First-principles data

Within r2SCAN+rVV10, rhombohedral AlMg₇BiTe₇ [R3m] is found to have a net moment of 0.00 μB per atom.
orthorhombic Ga₂Zr₆Sc₃Ge₆Te [Pmmn] was studied in r2SCAN+rVV10, where its net moment equals 0.00 μB per atom.
Within r²SCAN, trigonal AuRhGe₂ [P3̄m1] is found to have a net moment of 0.00 μB per atom.
cubic ordered Cs₀.₁₂₅K₀.₈₇₅Si [Pa3̄] was studied in r²SCAN, where its net moment equals 0.00 μB per atom.
Within r2SCAN+rVV10, LiSbO3 [R3c] is found to have a net moment of 0.00 μB per atom.
K2CuAlF6 [Fm-3m] was studied in r2SCAN+rVV10, where its net moment equals 0.00 μB per atom.
Within r²SCAN, orthorhombic Zr₃SiB₅ [Cmcm] is found to have a net moment of 0.00 μB per atom.
Within r²SCAN, triclinic Cr₁₅MnBi₃Ag₄SrO₅₆ [P1] is found to have a net moment of 0.00 μB per atom.